RPBE + transition-state theory with r2SCAN vibrations predicts that tetragonal zirconium trialuminide (I4/mmm) (0.2 at.% excess Al, D023 structure) (remark: the same calculation in r2SCAN missed its lab check on diffusion in compounds; a lower path may exist) has a Arrhenius activation energy at 300 °C of the net-transport (not tracer) diffusivity of whole formula units (along c) of 4.49 eV, a log10 of the net-transport (not tracer) diffusivity of whole formula units in cm²/s at 100 °C (along c) of -60.3, a log10 of the net-transport (not tracer) diffusivity of whole formula units in cm²/s at 300 °C (along c) of -39.1 and a log10 of the net-transport (not tracer) diffusivity of whole formula units in cm²/s at 400 °C (along c) of -33.3.

RPBE + transition-state theory with r2SCAN vibrations gives tetragonal Al3Ru2 (I4/mmm) (0.2 at.% excess Ru) (remark: the same calculation in r2SCAN missed its lab check on diffusion in compounds; uses lower magnetic states in which it wasn't relaxed; a lower path may exist) a Arrhenius activation energy at 300 °C of the net-transport (not tracer) diffusivity of whole formula units (in the basal plane) of 2.07 eV, a log10 of the net-transport (not tracer) diffusivity of whole formula units in cm²/s at 100 °C (in the basal plane) of -30.9, a log10 of the net-transport (not tracer) diffusivity of whole formula units in cm²/s at 300 °C (in the basal plane) of -21.1 and a log10 of the net-transport (not tracer) diffusivity of whole formula units in cm²/s at 400 °C (in the basal plane) of -18.4.

r2SCAN + transition-state theory with r2SCAN vibrations gives tetragonal Al4Ca (I4/mmm) (stoichiometric crystal) (remark: this method missed its lab check on diffusion in compounds; a lower path may exist) a Arrhenius activation energy at 300 °C of the net-transport (not tracer) diffusivity of whole formula units (in the basal plane) of 3.08 eV, a log10 of the net-transport (not tracer) diffusivity of whole formula units in cm²/s at 100 °C (in the basal plane) of -42.8, a log10 of the net-transport (not tracer) diffusivity of whole formula units in cm²/s at 300 °C (in the basal plane) of -28.2, a log10 of the net-transport (not tracer) diffusivity of whole formula units in cm²/s at 400 °C (in the basal plane) of -24.2, a prefactor of the net-transport (not tracer) diffusivity of whole formula units (in the basal plane) of 0.09 cm²/s and an activation volume of the net-transport (not tracer) diffusivity of whole formula units (in the basal plane) of 1.70 atomic volumes.

PBEsol + transition-state theory with r2SCAN vibrations predicts that cubic Al3Lu (Pm-3m) (0.2 at.% excess Al) (remark: the same calculation in r2SCAN missed its lab check on diffusion in compounds; a lower path may exist) has a Arrhenius activation energy at 300 °C of the net-transport (not tracer) diffusivity of whole formula units of 3.50 eV, a log10 of the net-transport (not tracer) diffusivity of whole formula units in cm²/s at 100 °C of -48.2, a log10 of the net-transport (not tracer) diffusivity of whole formula units in cm²/s at 300 °C of -31.8 and a log10 of the net-transport (not tracer) diffusivity of whole formula units in cm²/s at 400 °C of -27.2.

r2SCAN + transition-state theory with r2SCAN vibrations predicts that Mo5Si3 (I4/mcm) (stoichiometric crystal) (remark: this method missed its lab check on diffusion in compounds; a lower path may exist) has a Arrhenius activation energy at 300 °C of the net-transport (not tracer) diffusivity of whole formula units (along c) of 3.24 eV, a log10 of the net-transport (not tracer) diffusivity of whole formula units in cm²/s at 100 °C (along c) of -44.5, a log10 of the net-transport (not tracer) diffusivity of whole formula units in cm²/s at 300 °C (along c) of -29.2, a log10 of the net-transport (not tracer) diffusivity of whole formula units in cm²/s at 400 °C (along c) of -25.0, a prefactor of the net-transport (not tracer) diffusivity of whole formula units (along c) of 0.2 cm²/s and an activation volume of the net-transport (not tracer) diffusivity of whole formula units (along c) of 0.43 atomic volumes.

PBEsol + transition-state theory with r2SCAN vibrations gives cubic nickel monoaluminide (Pm-3m) (0.2 at.% excess Ni) (remark: the same calculation in r2SCAN missed its lab check on diffusion in compounds; a lower path may exist) a Arrhenius activation energy at 300 °C of the net-transport (not tracer) diffusivity of whole formula units of 2.91 eV, a log10 of the net-transport (not tracer) diffusivity of whole formula units in cm²/s at 100 °C of -42.8, a log10 of the net-transport (not tracer) diffusivity of whole formula units in cm²/s at 300 °C of -29.3 and a log10 of the net-transport (not tracer) diffusivity of whole formula units in cm²/s at 400 °C of -25.4.

RPBE + transition-state theory with r2SCAN vibrations gives OsSi (Pm-3m) (0.2 at.% excess Si) (remark: the same calculation in r2SCAN missed its lab check on diffusion in compounds; a lower path may exist) a Arrhenius activation energy at 300 °C of the net-transport (not tracer) diffusivity of whole formula units of 3.19 eV, a log10 of the net-transport (not tracer) diffusivity of whole formula units in cm²/s at 100 °C of -50.9, a log10 of the net-transport (not tracer) diffusivity of whole formula units in cm²/s at 300 °C of -35.8 and a log10 of the net-transport (not tracer) diffusivity of whole formula units in cm²/s at 400 °C of -31.6.

RPBE + transition-state theory with r2SCAN vibrations gives orthorhombic nickel monosilicide (Pnma) (stoichiometric crystal) (remark: the same calculation in r2SCAN missed its lab check on diffusion in compounds; a lower path may exist) a Arrhenius activation energy at 300 °C of the net-transport (not tracer) diffusivity of whole formula units (along c) of 3.03 eV, a log10 of the net-transport (not tracer) diffusivity of whole formula units in cm²/s at 100 °C (along c) of -40.0, a log10 of the net-transport (not tracer) diffusivity of whole formula units in cm²/s at 300 °C (along c) of -25.7 and a log10 of the net-transport (not tracer) diffusivity of whole formula units in cm²/s at 400 °C (along c) of -21.7.

PBEsol + transition-state theory with r2SCAN vibrations predicts that Zr2Si (I4/mcm) (0.2 at.% excess Si) (remark: the same calculation in r2SCAN missed its lab check on diffusion in compounds; a lower path may exist) has a Arrhenius activation energy at 300 °C of the net-transport (not tracer) diffusivity of whole formula units (along c) of 4.00 eV, a log10 of the net-transport (not tracer) diffusivity of whole formula units in cm²/s at 100 °C (along c) of -57.9, a log10 of the net-transport (not tracer) diffusivity of whole formula units in cm²/s at 300 °C (along c) of -39.0 and a log10 of the net-transport (not tracer) diffusivity of whole formula units in cm²/s at 400 °C (along c) of -33.8.

PBEsol + transition-state theory with r2SCAN vibrations predicts that orthorhombic lutetium monosilicide (Cmcm) (0.2 at.% excess Si) (remark: the same calculation in r2SCAN missed its lab check on diffusion in compounds; a lower path may exist) has a Arrhenius activation energy at 300 °C of the net-transport (not tracer) diffusivity of whole formula units (along c) of 2.90 eV, a log10 of the net-transport (not tracer) diffusivity of whole formula units in cm²/s at 100 °C (along c) of -42.0, a log10 of the net-transport (not tracer) diffusivity of whole formula units in cm²/s at 300 °C (along c) of -28.2 and a log10 of the net-transport (not tracer) diffusivity of whole formula units in cm²/s at 400 °C (along c) of -24.5.

PBEsol + transition-state theory with r2SCAN vibrations gives trigonal Al3Cu2 (P-3m1) (0.2 at.% excess Cu) (remark: the same calculation in r2SCAN missed its lab check on diffusion in compounds; a lower path may exist) a Arrhenius activation energy at 300 °C of the net-transport (not tracer) diffusivity of whole formula units (in the basal plane) of 1.30 eV, a log10 of the net-transport (not tracer) diffusivity of whole formula units in cm²/s at 100 °C (in the basal plane) of -18.6, a log10 of the net-transport (not tracer) diffusivity of whole formula units in cm²/s at 300 °C (in the basal plane) of -12.5 and a log10 of the net-transport (not tracer) diffusivity of whole formula units in cm²/s at 400 °C (in the basal plane) of -10.8.

r2SCAN + transition-state theory with r2SCAN vibrations predicts that orthorhombic Al3Ni5 (Cmmm) (stoichiometric crystal, with the a axis shorter than b) (remark: this method missed its lab check on diffusion in compounds; a lower path may exist) has a Arrhenius activation energy at 300 °C of the net-transport (not tracer) diffusivity of whole formula units (along a) of 3.82 eV, a log10 of the net-transport (not tracer) diffusivity of whole formula units in cm²/s at 100 °C (along a) of -51.3, a log10 of the net-transport (not tracer) diffusivity of whole formula units in cm²/s at 300 °C (along a) of -33.4, a log10 of the net-transport (not tracer) diffusivity of whole formula units in cm²/s at 400 °C (along a) of -28.4, a prefactor of the net-transport (not tracer) diffusivity of whole formula units (along a) of 2 cm²/s and an activation volume of the net-transport (not tracer) diffusivity of whole formula units (along a) of 0.94 atomic volumes.

RPBE + transition-state theory with r2SCAN vibrations predicts that hexagonal niobium disilicide (P6_222) (stoichiometric crystal) (remark: the same calculation in r2SCAN missed its lab check on diffusion in compounds; a lower path may exist) has a Arrhenius activation energy at 300 °C of the net-transport (not tracer) diffusivity of whole formula units (in the basal plane) of 6.16 eV, a log10 of the net-transport (not tracer) diffusivity of whole formula units in cm²/s at 100 °C (in the basal plane) of -82.6, a log10 of the net-transport (not tracer) diffusivity of whole formula units in cm²/s at 300 °C (in the basal plane) of -53.5 and a log10 of the net-transport (not tracer) diffusivity of whole formula units in cm²/s at 400 °C (in the basal plane) of -45.5.

PBEsol + transition-state theory with r2SCAN vibrations predicts that orthorhombic Rh2Si (Pnma) (0.2 at.% excess Si) (remark: the same calculation in r2SCAN missed its lab check on diffusion in compounds; a lower path may exist) has a Arrhenius activation energy at 300 °C of the net-transport (not tracer) diffusivity of whole formula units (along c) of 2.34 eV, a log10 of the net-transport (not tracer) diffusivity of whole formula units in cm²/s at 100 °C (along c) of -34.3, a log10 of the net-transport (not tracer) diffusivity of whole formula units in cm²/s at 300 °C (along c) of -23.3 and a log10 of the net-transport (not tracer) diffusivity of whole formula units in cm²/s at 400 °C (along c) of -20.2.

RPBE + transition-state theory with r2SCAN vibrations predicts that ZrSi2 (Cmcm) (0.2 at.% excess Zr) (remark: the same calculation in r2SCAN missed its lab check on diffusion in compounds; a lower path may exist) has a Arrhenius activation energy at 300 °C of the net-transport (not tracer) diffusivity of whole formula units (along c) of 1.78 eV, a log10 of the net-transport (not tracer) diffusivity of whole formula units in cm²/s at 100 °C (along c) of -31.5, a log10 of the net-transport (not tracer) diffusivity of whole formula units in cm²/s at 300 °C (along c) of -23.2 and a log10 of the net-transport (not tracer) diffusivity of whole formula units in cm²/s at 400 °C (along c) of -20.9.

r2SCAN + transition-state theory with r2SCAN vibrations gives hexagonal Al5W (P6_322) (0.2 at.% excess W) (remark: this method missed its lab check on diffusion in compounds; a lower path may exist) a Arrhenius activation energy at 300 °C of the net-transport (not tracer) diffusivity of whole formula units (along c) of 3.24 eV, a log10 of the net-transport (not tracer) diffusivity of whole formula units in cm²/s at 100 °C (along c) of -46.5, a log10 of the net-transport (not tracer) diffusivity of whole formula units in cm²/s at 300 °C (along c) of -31.2, a log10 of the net-transport (not tracer) diffusivity of whole formula units in cm²/s at 400 °C (along c) of -27.0, a prefactor of the net-transport (not tracer) diffusivity of whole formula units (along c) of 0.002 cm²/s and an activation volume of the net-transport (not tracer) diffusivity of whole formula units (along c) of 0.78 atomic volumes.